r²SCAN+rVV10 predicts that Cs2Dy2Se3S (space group P3m1) has a minimum Dy–S interatomic distance of 2.79 Å, a minimum Dy–Se interatomic distance of 2.87 Å, a minimum Cs–S interatomic distance of 3.48 Å and a minimum Cs–Se interatomic distance of 3.54 Å. r²SCAN predicts that GePd2Sr (space group P63/mmc) has an abs(CQ) for Pd of 140 MHz, a highest pure quadrupole resonance frequency of palladium of 42.0 MHz, a germanium electric field gradient (Vzz) of 9.41 ×10²¹ V/m², a quadrupole asymmetry parameter for germanium of 0.00, an abs(CQ) for Ge of 44.6 MHz and a highest pure quadrupole resonance frequency of germanium of 7.43 MHz.